compound & case & theory & remark & result \\
\hline
hydroxylated monoclinic HfO$_{2}$(-111) surface bearing 2.3 terminal OH and 2.3 bridging OH per nm² & reaction O-H* + SiMeCl3 → O-SiMeCl2* + HCl (first ligand exchange), lateral cell size 1.31 nm² & RPBE//r²SCAN+rVV10 & r2SCAN+rVV10 missed its lab check on barriers; a lower path may exist & activation energy measured from the first image of the path 0.63 eV; energy of the transition state with respect to the infinitely separated reactants 1.02 eV; E$_{b}$,rev from an intermediate state 1.22 eV; overall kinetic barrier (largest E$_{later}$ − E$_{earlier}$ over all pairs of states, counting desorption) 1.02 eV \\
interstitial H near the SiO$_{2}$/GaN(1-100) interface & 3.3 Å into the amorphous SiO2 from interface 1, bonded to 1 O at charge +1, bonded to 1 Si at charge -1, Fermi level at the VBM of GaN, against H2 molecules & HSE06 & one site in one model; not checked against measurements & defect formation energy in charge state 0 2.42 eV; defect formation energy in charge state -1 4.02 eV \\
layered hexagonal Al$_{0.75}$Sc$_{0.25}$N kept flat, O substituting on 6.25% of the anion sites, with vacancies on 2.08% of the cation sites compensating & epitaxial constraint: wurtzite-phase (0001), biaxial strain -1%, single quasirandom configuration, Al$_{35}$Sc$_{12}$N$_{45}$O$_{3}$ & LDA & not checked against measurements & cell length a 3.171 Å; c lattice parameter 4.441 Å \\
Sb atom dissolved interstitially in amorphous AlN & q = +3, midgap Fermi level, mean over the most stable site in each supercell & r²SCAN+rVV10 on r²SCAN geometries & not checked against measurements; a learned potential made the glass & incorporation energy with respect to bulk Sb 4.67 eV; insertion energy relative to an isolated Sb atom 1.88 eV \\